DFT results

Pd₂PtHf [#123]; PET-OMAD-S (machine-learned potential); G_VRH: 97.90 GPa; E_VRH: 251.9 GPa; elastic stiffness constant C11: 299.5 GPa; elastic stiffness constant C12: 156.8 GPa; elastic stiffness constant C13: 141.5 GPa; elastic stiffness constant C33: 292.6 GPa
In₂Sc₂LaN₅ [#12]; GGA-PBEsol; G_VRH: 77.43 GPa; E_VRH: 200.3 GPa; Poisson's ratio (Voigt–Reuss–Hill average): 0.293; polycrystalline longitudinal sound velocity: 6.290 km/s; S-wave velocity of the polycrystalline material: 3.401 km/s
AgPdTi₂ [#123]; MACE-MPA-0 (machine-learned potential); G_VRH: 38.70 GPa; E_VRH: 105.8 GPa; elastic stiffness constant C11: 162.7 GPa; elastic stiffness constant C12: 104.0 GPa; elastic stiffness constant C13: 121.6 GPa; elastic stiffness constant C33: 186.6 GPa
Zn₂V₆C [#139]; PET-OMat-S (machine-learned potential); G_VRH: 61.49 GPa; E_VRH: 165.2 GPa; Poisson's ratio (Voigt–Reuss–Hill average): 0.343; polycrystalline longitudinal sound velocity: 6.349 km/s; S-wave velocity of the polycrystalline material: 3.102 km/s; Debye temperature ΘD from the average sound velocity: 441.8 K
Sn₂Ba₄SeS₇ [#1]; PET-OMat-S (machine-learned potential); G_VRH: 12.31 GPa; E_VRH: 31.51 GPa; Poisson's ratio (Voigt–Reuss–Hill average): 0.280; polycrystalline longitudinal sound velocity: 3.148 km/s; S-wave velocity of the polycrystalline material: 1.741 km/s; Debye temperature ΘD from the average sound velocity: 182.2 K
Zn₂Zr₇HfMg₂ [#107]; PET-OMat-S (machine-learned potential); G_VRH: 31.53 GPa; E_VRH: 82.24 GPa; maximum phonon frequency at Γ (simulation cell): 218.8 1/cm; formation energy referenced to the P4/mmm phases of MgZr₄Zn and MgHf₄Zn: -2.713 meV/atom; Poisson's ratio (Voigt–Reuss–Hill average): 0.304; polycrystalline longitudinal sound velocity: 4.211 km/s
hexagonal WSi2 [P6222]; PET-OMAD-S (machine-learned potential); G_VRH: 136.0 GPa; E_VRH: 336.9 GPa; elastic stiffness constant C11: 409.4 GPa; elastic stiffness constant C12: 88.50 GPa; elastic stiffness constant C13: 142.1 GPa; elastic stiffness constant C33: 372.3 GPa [experiment: WSi2 (I4/mmm): shear modulus = 204 GPa, Young's modulus = 468 GPa]
Ag₂RhTi [#139]; MACE-MPA-0 (machine-learned potential); G_VRH: 47.46 GPa; E_VRH: 127.8 GPa; elastic stiffness constant C11: 198.0 GPa; elastic stiffness constant C12: 167.7 GPa; elastic stiffness constant C13: 96.58 GPa; elastic stiffness constant C33: 167.4 GPa
Al₃GaP₃Sb [#156]; MACE-MPA-0 (machine-learned potential); G_VRH: 35.68 GPa; E_VRH: 92.74 GPa; elastic stiffness constant C11: 121.0 GPa; elastic stiffness constant C12: 55.83 GPa; elastic stiffness constant C13: 47.65 GPa; elastic stiffness constant C33: 151.5 GPa
spinel Al₂MgSe₄; MACE-MPA-0 (machine-learned potential); G_VRH: 24.86 GPa; E_VRH: 66.13 GPa; elastic stiffness constant C11: 80.12 GPa; elastic stiffness constant C12: 57.34 GPa; elastic stiffness constant C44: 41.61 GPa; Poisson's ratio (Voigt–Reuss–Hill average): 0.330
Al₂Ga₂InP₅ [#119]; PET-MAD-S 1.6 (machine-learned potential); G_VRH: 44.45 GPa; E_VRH: 111.8 GPa; elastic stiffness constant C11: 144.4 GPa; elastic stiffness constant C12: 27.92 GPa; elastic stiffness constant C13: 56.97 GPa; elastic stiffness constant C33: 117.9 GPa
PtSn₂S₃Se₃ [#156]; PET-OMat-S+D3(BJ) (machine-learned potential); G_VRH: 24.72 GPa; E_VRH: 62.67 GPa; elastic stiffness constant C11: 133.8 GPa; elastic stiffness constant C12: 41.91 GPa; elastic stiffness constant C13: 25.22 GPa; elastic stiffness constant C33: 37.48 GPa
InSc₃B₄ [#47]; MACE-MPA-0 (machine-learned potential) (remark: doubtful: it relaxed to a cell whose proportions differ from the given one's by over 8%); G_VRH: 76.22 GPa; E_VRH: 185.8 GPa; Poisson's ratio (Voigt–Reuss–Hill average): 0.219; polycrystalline longitudinal sound velocity: 6.788 km/s; S-wave velocity of the polycrystalline material: 4.072 km/s; Debye temperature ΘD from the average sound velocity: 567.1 K
anti-Ruddlesden-Popper Ca4Sb2O [I4/mmm]; GGA-PBEsol; G_VRH: 34.98 GPa; E_VRH: 86.16 GPa; elastic stiffness constant C11: 110.7 GPa; elastic stiffness constant C12: 26.20 GPa; elastic stiffness constant C13: 28.34 GPa
BaHfF6 [R-3m]; PET-MAD-S 1.6 (machine-learned potential); G_VRH: 23.88 GPa; E_VRH: 62.88 GPa; elastic stiffness constant C11: 98.50 GPa; elastic stiffness constant C12: 47.83 GPa; elastic stiffness constant C13: 26.56 GPa; elastic stiffness constant C33: 115.3 GPa
Hg2I4BrCl [P1]; rVV10; G_VRH: 4.06 GPa; E_VRH: 11.02 GPa; maximum phonon frequency at Γ (simulation cell): 270.2 1/cm; formation energy referenced to the P1 phases of HgI₂Cl and HgI₂Br: 1.709 meV/atom; Poisson's ratio (Voigt–Reuss–Hill average): 0.355
Al₃CoRu₂ [#123]; SevenNet-l3i5 (machine-learned potential); G_VRH: 80.05 GPa; E_VRH: 212.7 GPa; elastic stiffness constant C11: 324.7 GPa; elastic stiffness constant C12: 143.6 GPa; elastic stiffness constant C13: 149.2 GPa; elastic stiffness constant C33: 327.7 GPa
Cu₃Ti [#225]; MACE-MPA-0 (machine-learned potential); G_VRH: 34.99 GPa; E_VRH: 97.05 GPa; Poisson's ratio (Voigt–Reuss–Hill average): 0.387
Ag₃SeF [#146]; SevenNet-0 (machine-learned potential); G_VRH: 7.61 GPa; E_VRH: 21.31 GPa; elastic stiffness constant C11: 60.80 GPa; elastic stiffness constant C12: 47.88 GPa; elastic stiffness constant C13: 27.52 GPa; elastic stiffness constant C33: 32.56 GPa
Al₂PdCuZr₂ [#12]; SevenNet-0 (machine-learned potential); G_VRH: 29.19 GPa; E_VRH: 81.26 GPa; Poisson's ratio (Voigt–Reuss–Hill average): 0.392; polycrystalline longitudinal sound velocity: 4.971 km/s; S-wave velocity of the polycrystalline material: 2.097 km/s; Debye temperature ΘD from the average sound velocity: 274.9 K
Al₄CuTi [#156]; PET-OMAD-S (machine-learned potential); G_VRH: 36.95 GPa; E_VRH: 97.39 GPa; elastic stiffness constant C11: 134.3 GPa; elastic stiffness constant C12: 65.04 GPa; elastic stiffness constant C13: 62.59 GPa; elastic stiffness constant C33: 154.0 GPa
Sn₄Au₃CuSb₄ [#215]; HSE06; G_VRH: 10.94 GPa; E_VRH: 31.24 GPa; maximum phonon frequency at Γ (simulation cell): 125.4 1/cm; formation energy referenced to the F-43m phases of AuSnSb and CuSnSb: 8.619 meV/atom; Poisson's ratio (Voigt–Reuss–Hill average): 0.427
NaAsSe₂ [#160]; PET-OMAD-S (machine-learned potential); G_VRH: 19.46 GPa; E_VRH: 50.64 GPa; elastic stiffness constant C11: 77.27 GPa; elastic stiffness constant C12: 29.85 GPa; elastic stiffness constant C13: 21.48 GPa; elastic stiffness constant C33: 81.26 GPa
Ag₆TeO₆ [#148]; SevenNet-0 (machine-learned potential) (remark: doubtful: it relaxed to a cell whose proportions differ from the given one's by over 8%); G_VRH: 10.79 GPa; E_VRH: 29.94 GPa; elastic stiffness constant C11: 63.30 GPa; elastic stiffness constant C12: 31.49 GPa; elastic stiffness constant C13: 40.83 GPa; elastic stiffness constant C33: 47.72 GPa
BiTl₂CsF₆ [#146]; GGA-PBEsol; G_VRH: 5.17 GPa; E_VRH: 14.21 GPa; elastic stiffness constant C11: 39.23 GPa; elastic stiffness constant C12: 30.43 GPa; elastic stiffness constant C13: 13.66 GPa
AlGa₃BSb₅ [#160]; PET-MAD-S 1.6 (machine-learned potential); G_VRH: 34.51 GPa; E_VRH: 85.80 GPa; elastic stiffness constant C11: 101.9 GPa; elastic stiffness constant C12: 32.40 GPa; elastic stiffness constant C13: 27.01 GPa; elastic stiffness constant C33: 125.4 GPa
Cd₃Zn₂S₂Te₃ [#44]; GGA-PBEsol; G_VRH: 19.13 GPa; E_VRH: 51.07 GPa; maximum phonon frequency at Γ (simulation cell): 292.2 1/cm; formation energy referenced to the Imm2 phases of Cd₅S₂Te₃ and Zn₅S₂Te₃: -2.610 meV/atom; Poisson's ratio (Voigt–Reuss–Hill average): 0.335; polycrystalline longitudinal sound velocity: 3.738 km/s
BeMg₂STe₂ [#44]; GGA-PBEsol; G_VRH: 15.79 GPa; E_VRH: 42.81 GPa; Poisson's ratio (Voigt–Reuss–Hill average): 0.355; polycrystalline longitudinal sound velocity: 4.355 km/s; S-wave velocity of the polycrystalline material: 2.062 km/s
CuLuNO [#123]; PET-OMat-S (machine-learned potential); G_VRH: 83.96 GPa; E_VRH: 215.2 GPa; elastic stiffness constant C11: 262.4 GPa; elastic stiffness constant C12: 86.56 GPa; elastic stiffness constant C13: 94.60 GPa; elastic stiffness constant C33: 440.7 GPa
PbSrBa₂TeS₃ [#6]; GGA-PBEsol; G_VRH: 22.64 GPa; E_VRH: 57.52 GPa; maximum phonon frequency at Γ (simulation cell): 214.5 1/cm; formation energy referenced to the P2/m phases of Ba₂SrPbTe₄ and Ba₂SrPbS₄: 25.85 meV/atom; Poisson's ratio (Voigt–Reuss–Hill average): 0.271; polycrystalline longitudinal sound velocity: 3.696 km/s
Ta2W3Mn [R-3m]; HSE06 (remark: doubtful); G_VRH: 89.60 GPa; E_VRH: 238.8 GPa; elastic stiffness constant C11: 411.6 GPa; elastic stiffness constant C12: 200.8 GPa; elastic stiffness constant C13: 145.2 GPa; elastic stiffness constant C33: 350.7 GPa
AlGa₂AgGd [#119]; PET-OMat-S (machine-learned potential); G_VRH: 43.14 GPa; E_VRH: 108.8 GPa; elastic stiffness constant C11: 122.3 GPa; elastic stiffness constant C12: 40.85 GPa; elastic stiffness constant C13: 55.31 GPa; elastic stiffness constant C33: 139.0 GPa